Compound, Symmetry, System, Functional, Result
NiAs-type ScTe, -, -, MS0, density of states within about 0.2 eV of the Fermi energy 0.719 states/eV per atom
Ni4FeGa5, P4/mmm, -, MGGAC, density of states within about 0.2 eV of the Fermi energy 0.394 states/eV per atom
Mn2Al, I4/mmm, "biaxial ε_∥ = -1%, (110) plane", PBEsol, density of states within about 0.2 eV of the Fermi energy 0.859 states/eV per atom; average v_F 2.266 10⁵ m/s; strain energy 3.258 meV per atom; mean in-plane stress σ_∥ (positive = tensile) -4.770 GPa
Ti3S2SeTe3, R3, -, rev-vdW-DF2, density of states within about 0.2 eV of the Fermi energy 0.485 states/eV per atom
rock-salt ZnTe, Fm-3m, -, HSE06, density of states within about 0.2 eV of the Fermi energy 0.358 states/eV per atom; average v_F 6.825 10⁵ m/s
ZrCu3S4, P-43m, constrained to the ZrAg3S4 lattice, r²SCAN, density of states within about 0.2 eV of the Fermi energy 1.085 states/eV per atom; second-order elastic constant C11 36.16 GPa; second-order elastic constant C12 -4.16 GPa; second-order elastic constant C44 -3.13 GPa
Sn2TeSe6, P-31m, constrained to the Sn2TeS6 lattice, rev-vdW-DF2, density of states within about 0.2 eV of the Fermi energy 0.155 states/eV per atom; shear modulus (VRH average) 22.06 GPa; Young's modulus (Voigt–Reuss–Hill average) 58.61 GPa; second-order elastic constant C11 112.3 GPa; second-order elastic constant C12 51.10 GPa; second-order elastic constant C13 35.73 GPa
PtPd3Ni4, I4/mmm, -, PBEsol, density of states within about 0.2 eV of the Fermi energy 1.556 states/eV per atom; DOS spin polarization near E_F -68.33 %